DFT results

Task: estimate the r²SCAN-D4//ωB97X-D3(BJ) result for the gas-phase ligand exchange Rh(acac)(cod) + SiH(CH3)3 → RhH(cod) + Si(CH3)3(OC(CH3)(CHC(CH3)(O))) (acac: acetylacetonate, cod: 1,5-cyclooctadiene) (remark: not checked against measurements).
Answer: molar reaction enthalpy ΔrH at T = 298 K 140.3 kJ mol⁻¹

Task: estimate the RPBE//rev-vdW-DF2 result for the elementary step SiBr4* → SiBr3* + Br* on the Si-terminated (110) surface of Mo3Si at a preadsorbed Si coverage of 11.8 nm⁻² (simulation cell of 1.35 nm² in the surface plane) (remark: not checked against measurements; the surface itself rearranges).
Answer: energy change of the surface reaction, each species adsorbed on its own -0.96 eV

Task: estimate the LAK on r²SCAN geometries result for an In atom (bonded to 5 O; 3.23 Å from the defect) at an O vacancy with one H 3.3 Å away (charge -1; as H on metal; the missing O was bonded to 2 Ga and 1 Zn; the metals nearest to the vacant site are In at 1.5 Å, Ga at 1.8 Å, Zn at 2.1 Å, In at 3.2 Å and Ga at 3.3 Å) in a-InGaZnO (In:Ga:Zn = 1:2:1) (remark: such values missed their lab check, which had only other elements; a learned potential made the glass; metals trap two of the electrons, and in HSE06 such forms are almost never as stable as charge +1).
Answer: ¹¹⁵In NMR quadrupolar coupling parameter C_Q 236 MHz

Q: What does r²SCAN+rVV10 give for acetylacetone (enol) adsorbed on bare Si(111), with adatoms and rest atoms (2×2) (coverage 0.65 per nm², reacted: split into C5H7O2 (on Si) and H (on Si), 1 O-H bond opened) (remark: this method missed its lab check; other products may be lower)?
A: The energy of reactive adsorption from the gas phase, negative for exothermic adsorption is -2.59 eV.

Task: estimate the DFT (r2SCAN) result for a beryllium interstitial in titanium disilicide (TiSi2) [Fddd].
Answer: q_Bader(Be) 1.32 e, magnetic moment on the Be atom 0 μB, relaxation volume 9.2 Å^3, d_min(Be-Si) 2.03 Å and d_min(Be-Ti) 2.50 Å

Q: What does RPBE on rescaled r²SCAN geometries give for cleavage fracture on (100) planes in hafnium monocarbide (HfC) [Fm-3m] (cleaved between atomic layers 2.32 Å apart, each surface terminated by both Hf and C) (remark: not checked against measurements)?
A: The relaxed cleavage energy (sum over both faces, 1×1 cell) is 3.06 J/m², the unrelaxed work of separation (both surfaces combined) is 3.27 J/m² and the σ_max of the rigid traction–separation curve (estimated at the r²SCAN peak position) is 26.8 GPa.

Task: estimate the ωB97M-V/SMD//B3LYP-D4 result for the aqueous cleavage of the Zr-O bond of Zr(OH)3-OZr(OH)3 (a cluster model of ZrO2) by HF (4 further explicit waters, etchant at 1 mol/L, an alternative to the lowest path found, a path on which the metal first binds the new group) (remark: this method missed its lab check; the metal has fewer neighbors than in many solids, so may react far more easily than its film; the metal may hold too few waters; ωB97M-V's barriers on metals are below measured ones; forms with a further bridge, which can be much lower, were left out).
Answer: Gibbs free energy of activation ΔG‡ at 25 °C for the greatest climb from the reactants or any previously reached minimum 55.9 kJ mol⁻¹

Q: What does ωB97M-V//PBE0-D3(BJ) give for the gas-phase reaction LaCp2(iPr) → LaCp2 + iPr (remark: not checked against measurements)?
A: The reaction free energy at 700 K and 1 bar is 96 kJ mol⁻¹.